With r2SCAN+rVV10, we obtain for cubic MnZr6Cl15 (Im-3m, cubic) a field gradient Vzz (Mn) of -12.4 ×10²¹ V/m², a field gradient's asymmetry (Mn) of 0.00, a quadrupole coupling size (Mn) of 99.3 MHz, a highest NQR line (Mn) of 29.8 MHz, a field gradient Vzz (Zr) of -5.41 ×10²¹ V/m² and a field gradient's asymmetry (Zr) of 0.00.

Calculations on cubic CuIr5S8 (F-43m, cubic) with r²SCAN yield a unscreened plasma energy of free electrons of 1.23 eV, a lowest plasmon of 22.40 eV, a sunlight absorbed by an opaque piece of 59 %, a daylight through a 10 nm film of 43 % and a mean interband ε2 from 800 to 2500 nm of 22.

With r2SCAN shifted to the HSE06 gap, we obtain for monoclinic Ca2RuIrO6 (C2/m, monoclinic) a refractive index at long wavelengths of 2.74, an electronic permittivity of 7.51, a refractive index at 589 nm of 3.00, a birefringence at long wavelengths of 0.791, a birefringence at 589 nm of 1.002 and an onset of direct absorption at 1 per μm of 1.72 eV.

Calculations on trigonal In2AlF9 (P321, trigonal) with r²SCAN yield an energy above hull of 27 meV/atom, a cohesive energy of 4.49 eV/atom and a density of 3.85 g/cm³.

Calculations on Mg6RuTe2 (P-62m) with r²SCAN yield a states at the Fermi level of 0.19 per eV per atom.

With r2SCAN+rVV10, we obtain for BaZnSb2 (Pnma) a wavelength (dip in reflectance) of 560 nm and a reflectance (dip in reflectance) of 38 %.

Calculations on Pr3WO6(BO3) (P63) with r²SCAN (remark: 4f levels left out) yield an energy above hull of 0.0 meV/atom, a density of 6.80 g/cm³ and a formation energy with spin-orbit coupling of -3.233 eV/atom.

With r²SCAN, we obtain for Sc6CuZn5 (Cmmm) a shear modulus of 48.7 GPa, a Young's modulus of 122 GPa, a Poisson ratio of 0.26, a density of 5.01 g/cm³, a hydrostatic bulk modulus of 84.3 GPa and a universal anisotropy index of 1.1.

With r²SCAN, we obtain for CaIn6Ga (P4/mmm) a states at the Fermi level per eV per atom of its element (Ca 3d) of 0.40, a states at the Fermi level per eV per atom of its element (In 5s) of 0.099, a states at the Fermi level per eV per atom of its element (In 5p) of 0.29, a states at the Fermi level per eV per atom of its element (Ga 4s) of 0.089 and a states at the Fermi level per eV per atom of its element (Ga 4p) of 0.24.

With r²SCAN, we obtain for hexagonal FeAl6Si2 (P-62m, hexagonal) a bulk modulus of 102 GPa.

With r²SCAN, we obtain for monoclinic CaMgCuAl (C2/m, monoclinic) a plasma frequency of 4.78 eV, a rms Fermi velocity of 5.64 ×10⁵ m/s, a resistivity times mean free path of 12.9 ×10⁻¹⁶ Ω m², a lowest plasma frequency of 3.86 eV, a highest plasma frequency of 5.81 eV and a resistivity times mean free path along best axis of 9.06 ×10⁻¹⁶ Ω m².

With r²SCAN, we obtain for CaTeO3 (P21/c) an electron mass (along a) of 1.2 m_e and an electron mass (along b) of 1.8 m_e.

Calculations on tetragonal CrPt6Au (P4/mmm, tetragonal) with r²SCAN yield a volume of 15.3 Å³/atom.

Calculations on cubic Ni2Pd (Fd-3m, cubic) with r²SCAN yield an interband ε2 (3 eV) of 11 and an interband ε2 (5 eV) of 4.3.

Calculations on CsIn2Sn2Cl7 (Imm2) with HSE06 yield a theoretical band gap of 2.24 eV.

With HSE06, we obtain for rhombohedral K6Be4O(CO3)6 (R-3, rhombohedral) a theoretical least direct gap of 6.67 eV and a theoretical band gap with spin-orbit coupling of 6.67 eV.

With r2SCAN+rVV10, we obtain for monoclinic Ag2GeTe3 (Cc, monoclinic) an electrons per atom (filled shells, Ag 4d) of 9.9, a band centre from the valence band top (filled shells, Ag 4d) of -4.13 eV, an electrons per atom (filled shells, Ge 4s) of 1.5, a band centre from the valence band top (filled shells, Ge 4s) of -9.61 eV, an electrons per atom (filled shells, Ge 4p) of 2.4 and an electrons per atom (filled shells, Te 5s) of 1.8.

Calculations on rhombohedral Sr2MgNi16 (R3m, rhombohedral) with r²SCAN yield a states at the Fermi level of 0.98 per eV per atom.

With r²SCAN, we obtain for hexagonal Ag3Au3Al2 (P-62m, hexagonal) a unscreened plasma energy of free electrons of 5.71 eV, a least unscreened plasma energy over polarisations of 5.29 eV, a plasmonic quality −ε1/ε2 at 633 nm of 0.53, a sunlight absorbed by an opaque piece of 30 %, a daylight through a 10 nm film of 19 % and a width of hyperbolic range of 0.00 eV.

With r²SCAN, we obtain for tetragonal Ti4NbNi4P4 (I4/m, tetragonal) a states at the Fermi level per eV per atom of its element (Ti 3d) of 1.16, a states at the Fermi level per eV per atom of its element (Nb 4d) of 0.51, a states at the Fermi level per eV per atom of its element (Ni 3d) of 0.80 and a states at the Fermi level per eV per atom of its element (P 3p) of 0.17.

With r²SCAN, we obtain for monoclinic La6Ir3Sb (P21/m, monoclinic) a states at the Fermi level of 0.62 per eV per atom.

With r2SCAN+rVV10, we obtain for monoclinic TiIrS4 (P2/m, monoclinic) a states at Fermi level with spin-orbit coupling of 0.61 per eV per atom and a cohesive energy with spin-orbit coupling of 4.90 eV/atom.

With r²SCAN, we obtain for rhombohedral Ra2AmB6O12 (R-3, rhombohedral) a volume of 13.8 Å³/atom.

Calculations on rhombohedral Cs2HI (R-3m, rhombohedral) with r2SCAN with spin–orbit coupling yield a valence spin splitting of 0.00 meV, a valence spin splitting coefficient α of 0.00 eV Å, a conduction spin splitting of 0.00 meV and a conduction spin splitting coefficient α of 0.00 eV Å.

Calculations on Sc3Mg2Hf (P4/mmm) with r²SCAN yield a volume of 23.4 Å³/atom.

With r²SCAN, we obtain for monoclinic Sr2NpTiO6 (C2/m, monoclinic) a magnetic moment of 0.00 μB/atom.

Calculations on hexagonal Ta5Ge3C (P63/mcm, hexagonal) with r²SCAN yield a states at Fermi level with spin-orbit coupling of 0.33 per eV per atom.

With r²SCAN, we obtain for trigonal Sc2Pt4GaAl (P-3m1, trigonal) a colour CIELAB (L*) of 73, a colour CIELAB (a*) of 5, a colour CIELAB (b*) of 1 and a colour CIELAB (C*) of 5.

With r²SCAN, we obtain for tetragonal Ba2Pd3AuGa4 (P-4m2, tetragonal) a states at the Fermi level per eV per atom of its element (Ba 5d) of 0.55, a states at the Fermi level per eV per atom of its element (Pd 4d) of 0.21, a states at the Fermi level per eV per atom of its element (Au 5d) of 0.11, a states at the Fermi level per eV per atom of its element (Ga 4s) of 0.059 and a states at the Fermi level per eV per atom of its element (Ga 4p) of 0.66.

Calculations on monoclinic AgTi6S12 (C2/m, monoclinic) with r²SCAN yield a nearest neighbours (Ti–S) of 2.40 Å and a nearest neighbours (Ag–S) of 2.65 Å.

With r²SCAN, we obtain for orthorhombic Y6Cu2Zn (Immm, orthorhombic) a magnetisation of 0.016 T and a spin polarisation at Fermi level of 7 %.

With r²SCAN, we obtain for tetragonal ScZr9In2 (P4/mmm, tetragonal) a volume of 22.7 Å³/atom.